| Crystal | Case | Theory | Force on N at 5.92 fs (positive back toward the surface) [eV/Å] | Force on N at 12.81 fs (positive back toward the surface) [eV/Å] | Force on N at 20.25 fs (positive back toward the surface) [eV/Å] | Force on N at 32.56 fs (positive back toward the surface) [eV/Å] | Force on N at 47.75 fs (positive back toward the surface) [eV/Å] | Force on N at 64.55 fs (positive back toward the surface) [eV/Å] |
|---|---|---|---|---|---|---|---|---|
| surface obtained by adding 8.4 N atoms per nm² to bare Cu(110) | recoil ejection of N from the surface, outward normal impulse on an outermost nitrogen atom bound to the surface via 4 copper neighbors, recoil energy 6.308 eV, one trajectory in a 0.72 nm² simulation cell at 0 K | r2SCAN molecular dynamics | 3.29 | 3.76 | 2.82 | 0.82 | 0.40 | 0.18 |